DFT results

With r2SCAN+rVV10, we obtain for Y2BaTe4 (Pnma) an E_form of -1.85 eV/atom.
Calculations on rhombohedral Sb2Te3 (R-3m) with DFT-HSE06 yield a calculated Eg^dir of 0.26 eV and a calculated Eg^SOC of 0.18 eV. Experimentally, Sb2Te3 (R-3m) has a band gap of 0.3 eV (300 K).
With DFT-r2SCAN, we obtain for PdEr2Si3 (P6/mmm) a mass per unit volume of 7.70 g/cm3, a formation energy ΔEcp relative to the most competing phases of -59 meV per atom and a total DOS at the Fermi energy of 0.33 per eV per atom.
With the study of doping limits (r2SCAN+rVV10, against HSE06's band edges), we obtain for ZnCdGe2As4 (I-4) an n-type doping limit below the CBM of -0.15 eV and a p-type doping limit above the VBM of -0.11 eV.
Calculations on SrRbBO3 (P6_3/mmc) with DFT-r2SCAN yield a B0 of 76 GPa.
Calculations on chalcopyrite AgInS2 (I-42d) with DFT-r2SCAN yield an ion-clamped dielectric constant (r²SCAN) of 6.64.
Calculations on the (12-1) surface of Dy2Rh3Si5 (C2/c) with DFT-r2SCAN yield a specific surface energy of 1.66 J/m².
Calculations on Nb7Ti (I4/mmm) with DFT-r2SCAN yield a shear modulus of 14 GPa and a Young modulus of 42 GPa.